Formula; Space group; System; Method; Remark; Substitutional energy [eV]
ordered Cd0.25Zn0.75Se0.5Te0.5; P3m1; Hg at the Cd position, 1-in-4 replacement; WC; doubtful: it includes the strain energy of another functional's geometry; 0.42
Rh3Mn2Sb; P-3m1; Cu at the Mn position, 1-in-12 replacement; r²SCAN; doubtful: it includes the strain energy of another functional's geometry; 0.95
LuAgTe2; P-3m1; Se substituting for Te, 1 in 18; PET-OMAD-S+D3(BJ) (machine-learned potential); -; -0.64
SnPt2Si2; P63/mmc; As at the Sn position, 1-in-8 replacement; r²SCAN; -; 0.86
beta-Ga2Se3; Cc; Bi at the Se position (site 2 of 3), 1-in-30 replacement; PET-MAD-S 1.6 (machine-learned potential); -; 2.08
NiTi2As; P-1; Pb at the As position, 1-in-8 replacement; PET-OMat-S (machine-learned potential); -; 2.83
kagome-staircase V2Ni3O8; -; Ir at the vanadium position, 1-in-4 replacement; PBEsol; -; 7.40
Mo2Ta3; I4/mmm; Pb at the Mo position, 1-in-10 replacement; r²SCAN+rVV10; -; 1.49
MoTi2Zr; P4/mmm; vanadium at the Ti position, 1-in-16 replacement; PBEsol; -; 0.15
ordered ZnS0.5Se0.375Te0.125; P3m1; P at the S position (site 3 of 4), 1-in-12 replacement; SevenNet-l3i5 (machine-learned potential); -; 1.68
CuNi3; C2/m; Zn at the Cu position, 1-in-9 replacement; MACE-MPA-0 (machine-learned potential); -; -0.48
CaB2GeO6; R-3; Bi at the Ge position, 1-in-4 replacement; r²SCAN; -; 3.55
In2Ti5N3; R-3m; Tl at the In position, 1-in-8 replacement; LDA; doubtful: it includes the strain energy of another functional's geometry; 0.43
Hg2Zn3S4Se; Cm; Cl substituting for S (site 3 of 4), 1 in 20; PET-MAD-S 1.6 (machine-learned potential); -; -0.44
zincblende HgTe; -; Si at the Te position, 1-in-27 replacement; r²SCAN+D3(BJ)-ATM; -; 1.92
Zr3Pd4P4; Immm; Te substituting for P (8-fold site), 1 in 12; HSE06; -; 1.29
Nb3Se4; P63/m; Te at the Se position (6-fold site), 1-in-24 replacement; r²SCAN+SOC; doubtful: it includes the strain energy of another functional's geometry; 1.31
In4CuMg; I4/mcm; Ag at the Cu position, 1-in-4 replacement; SCAN+rVV10; doubtful: it includes the strain energy of another functional's geometry; -0.15
thortveitite-type Lu2Si2O7; -; Ni at the Si position, 1-in-6 replacement; GAM; doubtful: it includes the strain energy of another functional's geometry; 9.04
PdVTe4; -; Fe at the vanadium position in a sheet, 1-in-6 replacement; r²SCAN; doubtful; 1.35
Zn2CaSi2; I4/mmm; As at the Si position, 1-in-10 replacement; PBEsol; -; 0.08
CaV2O5; Pmmn; Ir substituting for V, 1 in 8; LDA; doubtful: it includes the strain energy of another functional's geometry; 6.44
SnGe4SiN8; I-4; Al substituting for Ge, 1 in 8; PBEsol; -; -1.26
In3NP2; I-4m2; S at the P position, 1-in-10 replacement; MACE-MPA-0 (machine-learned potential); -; -0.63